Simulation summary

compound	system	method	remark	result
the reaction CH2C(O)CHCCCH* → CH2C(O)CHCC* + CH* on Rh(100)	-	r2SCAN+rVV10//rev-vdW-DF2	not checked against measurements	energy of reaction with all species adsorbed separately -0.78 eV
cyclo[C(CH3)CH2CH2CH2CH]* + * → cyclo[C(CH3)CH2CH2CHCH]* + H* on HfN(100) (Hf/N-terminated)	-	RPBE//rev-vdW-DF2	not checked against measurements	energy of reaction with all species adsorbed separately -0.14 eV
InAs(111)B-2×2 free of foreign adsorbates	reaction PH3(g) → PH2* + H* (dissociative adsorption) at two atoms of one trimer (bare As and bare As), slab model with a 1.92 nm² lateral cell	RPBE//r2SCAN+rVV10	not checked against measurements; other bonds change too	energy change on going from the separated reactants to the product 1.54 eV
reaction AlCpCl2* → AlCl2* + (Cp)* on Al-terminated D023-ZrAl3(110)	-	optB88-vdW//rev-vdW-DF2	this method puts whole depositions too far uphill	energy of reaction with all species adsorbed separately 0.15 eV